zinc-blende ZnSe (F-43m), started as zinc blende by WC (remark: doubtful: it includes the strain energy of another functional's geometry) -> energy relative to the rock-salt phase -259.1 meV/atom